Relaxed structures from a DFT study of the reaction GeH3CH3(g) → GeH2CH3* + H* (dissociative adsorption; GeH2CH3 goes to the Ge rest atom and H to the Ge adatom) at an adatom and the nearest rest atom (bare Ge and bare Ge) on clean Ge(111)-2×2 with adatoms

They can include metastable forms and reference structures, such as a clean host or a free molecule. Learned potentials proposed many of the starting structures, and made any amorphous part.

A slab (CGe100H18), relaxed in r2SCAN+rVV10 with the first 36 atoms held:
119
Lattice="13.8573 0 0 6.9286 12.0007 0 0 0 30" pbc="T T F"
H 0 0 6
H 6.929 0 6
H 3.464 2 6
H 10.393 2 6
H 6.929 4 6
H 13.857 4 6
H 3.464 6 6
H 10.393 6 6
H 6.929 8.001 6
H 13.857 8.001 6
H 10.393 10.001 6
H 17.322 10.001 6
Ge 0 0 7.54
Ge 6.929 0 7.54
Ge 3.464 2 7.54
Ge 10.393 2 7.54
Ge 6.929 4 7.54
Ge 13.857 4 7.54
Ge 3.464 6 7.54
Ge 10.393 6 7.54
Ge 6.929 8.001 7.54
Ge 13.857 8.001 7.54
Ge 10.393 10.001 7.54
Ge 17.322 10.001 7.54
Ge 2.309 0 8.357
Ge 9.238 0 8.357
Ge 5.774 2 8.357
Ge 12.703 2 8.357
Ge 2.309 4 8.357
Ge 9.238 4 8.357
Ge 5.774 6 8.357
Ge 12.703 6 8.357
Ge 9.238 8.001 8.357
Ge 16.167 8.001 8.357
Ge 5.774 10.001 8.357
Ge 12.703 10.001 8.357
Ge 2.304 0 10.806
Ge 5.772 1.995 10.758
Ge 12.706 2.002 10.808
Ge 9.235 4.011 10.809
Ge 16.16 3.995 10.809
Ge 5.784 6.003 10.809
Ge 12.701 6.005 10.76
Ge 9.239 8.002 10.806
Ge 16.166 8.005 10.808
Ge 5.779 10.001 10.759
Ge 12.706 9.996 10.807
Ge 16.165 11.992 10.809
Ge 4.631 0.018 11.593
Ge 8.061 1.999 11.591
Ge 4.632 3.979 11.588
Ge 11.56 4.024 11.601
Ge 14.988 6.001 11.599
Ge 4.634 8.022 11.601
Ge 11.562 7.974 11.608
Ge 8.055 9.999 11.607
Ge 18.49 11.979 11.6
Ge 1.152 1.996 11.655
Ge 8.089 6.008 11.661
Ge 15.011 9.997 11.659
Ge 4.633 0.021 14.031
Ge 8.009 1.989 14.046
Ge 4.65 3.932 14.042
Ge 11.576 7.948 14.049
Ge 8.025 9.998 14.047
Ge 14.986 1.994 14.126
Ge 11.584 4.087 14.057
Ge 8.104 6.034 14.135
Ge 14.92 6.013 14.055
Ge 4.677 8.076 14.059
Ge 15.019 9.977 14.13
Ge 18.535 11.926 14.056
Ge 10.405 1.998 14.474
Ge 17.317 6.008 14.472
Ge 10.383 9.98 14.596
Ge 3.446 1.978 14.936
Ge 6.944 4.022 14.934
Ge 13.848 11.973 14.949
Ge 13.863 3.995 14.996
Ge 10.393 6.013 15.03
Ge 6.942 8.006 15.029
Ge 13.847 8.009 15.02
Ge 17.316 10.002 14.999
Ge 6.945 11.994 15.019
Ge 10.426 2.032 16.872
Ge 17.321 6.057 16.871
Ge 10.401 10.01 16.951
Ge 3.372 1.953 17.437
Ge 6.961 4.067 17.442
Ge 13.761 4.165 17.503
Ge 10.545 6.104 17.539
Ge 13.741 7.91 17.524
Ge 6.943 8.185 17.537
Ge 17.514 10.008 17.506
Ge 6.911 11.857 17.523
Ge 13.852 11.896 17.455
Ge 5.764 1.993 17.845
Ge 9.344 0.112 18.041
Ge 12.633 1.992 18.015
Ge 16.209 4.153 18.034
Ge 16.195 7.944 18.02
Ge 9.378 3.945 18.068
Ge 5.653 6.096 18.062
Ge 9.348 8.186 18.262
Ge 12.488 9.951 18.259
Ge 9.315 11.794 18.253
Ge 12.707 6.02 18.752
Ge 5.795 10.014 18.752
Ge 10.432 2.001 19.485
Ge 17.304 6.042 19.486
H 5.74 1.993 19.709
Ge 10.4 9.989 19.969
H 2.777 1.799 20.723
H 12.2 11.92 20.994
Ge 5.239 1.436 21.137
C 3.479 2.163 21.472
H 3.504 3.251 21.452
H 6.31 1.963 22.087
H 3.15 1.828 22.457

A slab (CGe100H18), relaxed in r2SCAN+rVV10 with the first 36 atoms held:
119
Lattice="13.8573 0 0 6.9286 12.0007 0 0 0 30" pbc="T T F"
H 0 0 6
H 6.929 0 6
H 3.464 2 6
H 10.393 2 6
H 6.929 4 6
H 13.857 4 6
H 3.464 6 6
H 10.393 6 6
H 6.929 8.001 6
H 13.857 8.001 6
H 10.393 10.001 6
H 17.322 10.001 6
Ge 0 0 7.54
Ge 6.929 0 7.54
Ge 3.464 2 7.54
Ge 10.393 2 7.54
Ge 6.929 4 7.54
Ge 13.857 4 7.54
Ge 3.464 6 7.54
Ge 10.393 6 7.54
Ge 6.929 8.001 7.54
Ge 13.857 8.001 7.54
Ge 10.393 10.001 7.54
Ge 17.322 10.001 7.54
Ge 2.309 0 8.357
Ge 9.238 0 8.357
Ge 5.774 2 8.357
Ge 12.703 2 8.357
Ge 2.309 4 8.357
Ge 9.238 4 8.357
Ge 5.774 6 8.357
Ge 12.703 6 8.357
Ge 9.238 8.001 8.357
Ge 16.167 8.001 8.357
Ge 5.774 10.001 8.357
Ge 12.703 10.001 8.357
Ge 2.304 0.01 10.807
Ge 5.774 2.001 10.76
Ge 12.71 2.002 10.807
Ge 9.233 4.01 10.807
Ge 16.161 3.994 10.807
Ge 5.782 6.002 10.807
Ge 12.701 6.002 10.76
Ge 9.233 7.995 10.807
Ge 16.161 8.01 10.808
Ge 12.71 10.002 10.808
Ge 19.631 10.003 10.76
Ge 16.162 11.995 10.808
Ge 4.63 0.021 11.596
Ge 8.061 2.002 11.596
Ge 4.631 3.981 11.594
Ge 11.558 4.021 11.598
Ge 14.988 6.001 11.595
Ge 4.631 8.022 11.595
Ge 11.559 7.982 11.596
Ge 8.061 10.002 11.597
Ge 18.488 11.983 11.596
Ge 15.011 2.002 11.669
Ge 8.084 6.003 11.669
Ge 15.011 10.003 11.669
Ge 4.659 0.077 14.046
Ge 7.998 2.004 14.046
Ge 4.662 3.927 14.043
Ge 11.588 4.077 14.05
Ge 14.925 6.003 14.046
Ge 11.589 7.929 14.047
Ge 18.518 8.077 14.046
Ge 7.997 10.005 14.048
Ge 18.519 11.93 14.046
Ge 15.008 2.004 14.144
Ge 8.083 6.006 14.144
Ge 15.009 10.007 14.144
Ge 10.392 2 14.479
Ge 3.465 6 14.469
Ge 10.393 10.002 14.478
Ge 6.93 -0.001 15.003
Ge 13.86 0.009 15.004
Ge 3.454 2.002 14.998
Ge 6.933 4.011 14.998
Ge 13.859 3.997 15.003
Ge 10.385 6.003 15.006
Ge 6.931 7.998 15.002
Ge 13.861 8.01 14.999
Ge 17.313 10.003 14.998
Ge 10.385 2.014 16.871
Ge 17.32 6.006 16.859
Ge 10.388 10.016 16.87
Ge 6.839 0.156 17.504
Ge 3.63 2.012 17.497
Ge 6.839 3.864 17.497
Ge 13.771 4.153 17.506
Ge 10.56 6.013 17.509
Ge 13.768 7.864 17.499
Ge 6.842 8.153 17.505
Ge 17.486 10.011 17.498
Ge 20.696 11.864 17.507
Ge 9.284 0.096 18.029
Ge 12.592 2.007 18.032
Ge 9.285 3.919 18.031
Ge 16.219 4.099 18.026
Ge 5.666 6.006 18.026
Ge 16.219 7.914 18.006
Ge 9.289 8.102 18.031
Ge 12.598 10.01 18.029
Ge 9.288 11.922 18.03
Ge 5.767 2.015 18.757
Ge 12.705 6.009 18.762
Ge 19.626 10.005 18.76
Ge 10.384 2.002 19.465
Ge 17.316 6.012 19.453
Ge 10.395 10.011 19.463
H 16.207 9.818 20.613
H 13.849 11.895 20.594
H 14.693 8.893 20.676
C 15.358 9.547 21.241
Ge 14.404 11.147 21.805
H 15.727 9 22.108
H 8.412 0.085 22.562
H 13.236 10.773 22.715

A slab (CGe100H18), relaxed in r2SCAN+rVV10 with the first 36 atoms held:
119
Lattice="13.8573 0 0 6.9286 12.0007 0 0 0 30" pbc="T T F"
H 0 0 6
H 6.929 0 6
H 3.464 2 6
H 10.393 2 6
H 6.929 4 6
H 13.857 4 6
H 3.464 6 6
H 10.393 6 6
H 6.929 8.001 6
H 13.857 8.001 6
H 10.393 10.001 6
H 17.322 10.001 6
Ge 0 0 7.54
Ge 6.929 0 7.54
Ge 3.464 2 7.54
Ge 10.393 2 7.54
Ge 6.929 4 7.54
Ge 13.857 4 7.54
Ge 3.464 6 7.54
Ge 10.393 6 7.54
Ge 6.929 8.001 7.54
Ge 13.857 8.001 7.54
Ge 10.393 10.001 7.54
Ge 17.322 10.001 7.54
Ge 2.309 0 8.357
Ge 9.238 0 8.357
Ge 5.774 2 8.357
Ge 12.703 2 8.357
Ge 2.309 4 8.357
Ge 9.238 4 8.357
Ge 5.774 6 8.357
Ge 12.703 6 8.357
Ge 9.238 8.001 8.357
Ge 16.167 8.001 8.357
Ge 5.774 10.001 8.357
Ge 12.703 10.001 8.357
Ge 2.305 0.008 10.807
Ge 5.774 2 10.759
Ge 12.71 2 10.807
Ge 2.305 3.993 10.807
Ge 9.234 4.008 10.807
Ge 5.783 6.001 10.807
Ge 12.703 6 10.76
Ge 9.235 7.993 10.807
Ge 16.163 8.008 10.807
Ge 5.774 10 10.76
Ge 12.711 10 10.807
Ge 16.163 11.993 10.807
Ge 4.631 0.018 11.595
Ge 8.062 1.999 11.596
Ge 4.631 3.98 11.594
Ge 11.56 4.019 11.597
Ge 14.99 6 11.597
Ge 4.631 8.019 11.598
Ge 11.56 7.979 11.597
Ge 8.061 10 11.596
Ge 18.488 11.979 11.596
Ge 1.153 2 11.667
Ge 8.084 6.001 11.668
Ge 15.013 9.999 11.669
Ge 4.659 0.07 14.045
Ge 7.997 2 14.045
Ge 4.662 3.926 14.043
Ge 11.587 4.072 14.048
Ge 14.926 6.001 14.048
Ge 11.591 7.925 14.048
Ge 18.517 8.073 14.049
Ge 7.997 10.001 14.047
Ge 18.518 11.926 14.046
Ge 15.008 2.001 14.14
Ge 8.084 6.003 14.142
Ge 15.012 10 14.143
Ge 10.391 1.996 14.48
Ge 3.465 5.996 14.479
Ge 10.391 9.996 14.479
Ge 0.003 0.007 15.001
Ge 3.454 1.998 14.99
Ge 6.934 4.008 14.996
Ge 13.859 3.994 15.002
Ge 10.385 5.999 15.005
Ge 6.931 7.994 15.002
Ge 13.862 8.007 15.004
Ge 17.314 10 15.005
Ge 13.86 11.993 14.997
Ge 10.397 2.021 16.871
Ge 17.316 6.023 16.871
Ge 10.394 10.019 16.87
Ge 6.848 0.148 17.496
Ge 3.625 2.011 17.486
Ge 6.843 3.864 17.493
Ge 13.774 4.152 17.505
Ge 10.558 6.009 17.507
Ge 13.769 7.863 17.506
Ge 6.845 8.152 17.504
Ge 17.487 10.014 17.507
Ge 20.697 11.862 17.503
Ge 9.29 0.103 18.031
Ge 12.599 2.006 18.03
Ge 9.286 3.918 18.035
Ge 16.221 4.099 18.024
Ge 5.671 6.005 18.028
Ge 16.216 7.922 18.035
Ge 9.292 8.101 18.027
Ge 12.6 10.008 18.032
Ge 9.287 11.922 18.027
Ge 5.768 2.003 18.729
Ge 12.701 6.005 18.762
Ge 19.631 10.005 18.761
Ge 10.379 2.005 19.465
Ge 3.469 5.999 19.462
Ge 10.394 10.011 19.462
H 8.063 2.23 21.443
H 5.084 3.338 21.506
H 6.324 0.528 21.901
Ge 6.926 1.843 22.391
C 5.587 3.253 22.469
H 6.061 4.205 22.707
H 4.849 3.026 23.237
H 7.523 1.618 23.78
